Calculated properties

HSE06 gives NaZnCdAlSe3S (space group P1) a formation energy per atom of -1.01 eV per atom.
PBEsol gives orthorhombic Hf2SiGe (space group Amm2) a formation energy per atom of -0.79 eV per atom.